{"formula": "Ba2AgNiSb2", "sg": "P-6m2", "xc": "PBEsol+SOC", "net magnetization [μB per atom]": 0.04}